First-principles data

r2SCAN meta-GGA run on trigonal La₃Te₂S (P-3m1), Te-site P, sublattice concentration 1/8 finished: lattice constant a = 4.412 Å, lattice constant c = 10.92 Å, mean distance from the doped site to its 6 nearest neighbours = 2.990 Å, change in volume per atom = -1.528 %
r2SCAN meta-GGA run on cubic Ta₃Zn₂N (P4₁32) finished: lattice constant a = 6.951 Å